DFT results

Within r²SCAN, Ge4SnSSe4 in R3m (remark: doubtful: it relaxed to a cell whose proportions differ from the given one's by over 8%) is found to have a calculated band gap of 0.4 eV.
BaAuSi3 in I4mm was studied in r²SCAN, where its density of states within about 0.2 eV of the Fermi level equals 0.229 states/eV per atom, its Drude plasma energy (mean over directions) equals 5.007 eV, its Drude plasma energy (in the basal plane) equals 5.892 eV, its Drude plasma energy (along c) equals 2.402 eV, its resistivity times mean free path, ρλ (mean over directions) equals 19.04 10⁻¹⁶ Ω m² and its resistivity times mean free path, ρλ (in the basal plane) equals 14.05 10⁻¹⁶ Ω m².
Within HSE, Na2ZrCl6 in I4/m, tetragonal is found to have a calculated band gap of 4.9 eV.
Within DFT-LDA, V2Zn5In in C222 is found to have a net magnetic moment of 0.5 μB per atom.
Within PET-OMat-S (machine-learned potential), Y2GeC in R-3m, rhombohedral (remark: without LO-TO splitting) is found to have a highest zone-center phonon frequency of 442 cm⁻¹.
Within MACE-MPA-0+D3(BJ) (machine-learned potential), MgSeO4 in I-4, tetragonal is found to have a lowest optical phonon at the zone centre (negative if imaginary) of 90.47 cm⁻¹.
Within GGA-PBEsol, Y4LiZn in P4/mmm, tetragonal (remark: without LO-TO splitting) is found to have a highest zone-center phonon frequency of 326 cm⁻¹.
Within HSE, Rb4HFBr2 in P2/m is found to have a volume of 33 Å³ per atom.
Within DFT-LDA, BaIn2PbCl6 in R3 is found to have a calculated band gap of 2.9 eV.
Within GGA-PBEsol, TiMo2RuN2 in Imm2 (remark: without LO-TO splitting) is found to have a highest zone-center phonon frequency of 618 cm⁻¹.
Within HSE, CuCd2As2O8 in P-1, triclinic is found to have a calculated band gap of 3.6 eV.
Pb3GeS4 in Amm2, orthorhombic (at the lattice parameters of Pb3SnS4) was studied in r²SCAN, where its mean distance to the nearest neighbour equals 2.597 Å and its mean distance from the Ge site to its first shell of neighbours equals 2.326 Å.